compound; space group; system; functional; remark; result
C2CuN2Se2; C2/m; -; r2SCAN+D3(BJ); -; net magnetization 0.1 Bohr magnetons per atom
AgLiN₂Pb; P4̄m2; -; SevenNet-l3i5 (machine-learned potential); -; min. optical phonon freq. at Γ (imag. as negative) -61.81 cm^-1
BiBr₆InK₂; R3; -; DFT (PBEsol); -; bulk modulus B0 16 GPa
Hf8Ni; I4/mmm; on the lattice of Ta8Ni; DFT (r2SCAN); -; "mean nearest-neighbor separation 2.760 Å; average nearest-neighbor distance at the 14-coordinate Hf site 3.013 Å"
Cd₅MgS₃Te₃; P3m1; on the lattice of MgHg5S3Te3; M08-SO; -; theoretical direct band gap 2.473 eV
GeSi₅Ta₃; C2; -; DFT (PBEsol); -; min. optical phonon freq. at Γ (imag. as negative) 102.6 cm^-1
CoIrSc₄; P4/mmm; -; MACE-MPA-0 (machine-learned potential); -; bulk modulus B0 69 GPa
AsBrSr₂; R3̄m; on the lattice of Sr2AsCl; GLLB-SC; -; hole effective mass (harmonic mean over directions) 0.788 m_0
BN₄ScY₂; Pmmm; -; DFT (PBEsol); -; volume 12 Å3/atom
AuTlI4; C2/m; -; hybrid DFT (HSE06); doubtful; hole effective mass (harmonic mean over directions) 1.451 m_0
Ca2IrInO6; C2/m; on the lattice of Sr2IrInO6; vdW-DF-C09; -; net magnetization 0.2 Bohr magnetons per atom
Cs₃O₄Ta; Imm2; -; DD-r2SCANH; -; theoretical electronic band gap 6.4 eV